r2SCAN+rVV10 gives orthorhombic TaMo$_{3}$Se$_{2}$S$_{6}$ (Pmm2) a G of 36 GPa and an E-modulus of 89 GPa.
r2SCAN predicts that monoclinic LiCdZn$_{7}$GaSe$_{2}$S$_{8}$ (P2$_{1}$) has a G of 29 GPa and an E-modulus of 76 GPa.
r2SCAN+rVV10 predicts that orthorhombic indium metal (In) (Cmcm) has a G of 11 GPa and an E-modulus of 30 GPa. Measurements on In (I4/mmm) find a Young's modulus of 10.8 GPa (annealed). Measurements on In (face-centred tetragonal, I4/mmm) find a shear modulus of 3.73 GPa.
r2SCAN+rVV10 predicts that NaPb5ScO12 (P21/m) has a G of 33 GPa and an E-modulus of 85 GPa.
r2SCAN predicts that InS (Pnnm) has a G of 20 GPa and an E-modulus of 47 GPa.
r2SCAN+rVV10 gives hexagonal ZrMo$_{3}$Te$_{6}$I$_{2}$ (P6$_{3}$/mmc) a G of 24 GPa and an E-modulus of 59 GPa.
r2SCAN+rVV10 predicts that cubic Sr$_{3}$BiO (Pm$\bar{3}$m) has a G of 24 GPa and an E-modulus of 62 GPa.
r2SCAN+rVV10 predicts that hexagonal Sc$_{6}$In$_{2}$N$_{5}$ (P6$_{3}$/mmc) has a G of 87 GPa and an E-modulus of 219 GPa.
PBEsol gives CrPdP (P-62m) a G of 57 GPa and an E-modulus of 153 GPa.
r2SCAN predicts that orthorhombic SrLaAlTiO$_{6}$ (Pmmm) has a G of 127 GPa and an E-modulus of 313 GPa.
r2SCAN+rVV10 predicts that orthorhombic Cs$_{2}$Lu$_{4}$MgTe$_{8}$ (Pmma) has a G of 22 GPa and an E-modulus of 55 GPa.
r2SCAN gives G-phase MnAl$_{12}$ a G of 66 GPa and an E-modulus of 156 GPa.